Computed values

zinc germanium dinitride (R3m) / PBEsol / Voigt–Reuss–Hill shear modulus 77.83 GPa / VRH Young's modulus 201.4 GPa / C11 285.8 GPa / C12 120.7 GPa / C13 83.79 GPa / C33 317.9 GPa
HgMg3S2Se2 (P3m1) / r2SCAN / Voigt–Reuss–Hill shear modulus 17.21 GPa / VRH Young's modulus 46.67 GPa / C11 78.62 GPa / C12 45.56 GPa / C13 36.74 GPa